MgN2Zr (I4_1/amd), (001) plane strained biaxially by -2% by PET-MAD-S 1.6 (machine-learned potential) -> mean atomic volume 11.2 Å³/atom
S2Se2WZr (P3m1), (0001) plane strained biaxially by -0.8% by rVV10 (remark: without LO-TO splitting) -> maximum zone-center phonon frequency (no LO-TO splitting) 369 cm^-1
Ge5Si2Sn (Cmm2), +4.5% (001) biaxial strain, out-of-plane dimension fixed by r²SCAN -> calculated band gap 0.00 eV
MoV (Pm-3m), (1,1) superlattice by HSE -> E_f -0.15 eV per atom